| crystal | space group | system | method | largest local d moment surviving at long times in the paramagnet [Bohr magnetons] | largest instantaneous d-shell moment m_inst [Bohr magnetons] |
|---|---|---|---|---|---|
| GaFeMn | I4mm | neutral vacancy on the gallium sublattice, 27-atom supercell | PBEsol+DMFT | 0.791 | 2.228 |
| Mn2CdBr6 | C2/m | 2D form, 1 ML | PBEsol+DMFT | 4.873 | 4.885 |